DFT results

| crystal | space group | system | theory | remark | result |
|---|---|---|---|---|---|
| SnSi$_4$C$_5$ | I$\bar{4}$m2, no. 119 | B at the C position (site 3 of 3), 10% B | PBE | - | length of lattice vector a 3.188 Å; c-axis lattice parameter 23.09 Å; mean dopant-site bond length (CN = 4) 2.087 Å; atomic volume change ΔΩ/Ω$_0$ 1.771 % |
| BeZnO2 | I-42d | (110) surface, 9.0 Å film | SCAN | - | IP 6.6 eV |
| NbTaS$_2$Se$_2$ | C2/m, no. 12 | - | PBE | doubtful: it includes the strain energy of another functional's geometry | E$_f$ -0.9 eV/atom |
| Si$_4$GeC$_3$ | P$\bar{4}$3m, no. 215 | N at the C position, 16.7% N | PBE | - | N(E) within ~0.4 eV of E$_F$ 0.077 states/eV per atom |
| GeSi2N4 | P21/m | (010) surface, 4.4 Å film | PBE | doubtful: it includes the strain energy of another functional's geometry | specific surface energy 2.5 J/m² |
| 4H-carborundum | - | Bi at the Si position (site 2 of 2), 1 in 16 | SevenNet-l3i5 (machine-learned potential) | - | substitutional energy 5.6 eV |
| hexagonal close-packed zirconium | - | neutral Zr self-interstitial, 36-atom cell, from the pure elements | PBE | doubtful: it includes the strain energy of another functional's geometry | defect formation enthalpy ΔH$_f$ 4.2 eV |
| GaInSb$_2$ | P3m1, no. 156 | - | PET-OMAD-S (machine-learned potential) | - | elastic tensor component C$_{44}$ 18.55 GPa; Poisson's ratio (Voigt–Reuss–Hill average) 0.293; empirical-model Hv 3.164 GPa; longitudinal sound velocity v$_l$ (polycrystalline) 3.566 km s⁻¹; S-wave velocity of the polycrystalline material 1.928 km s⁻¹; Debye temperature from elastic constants 202.8 K |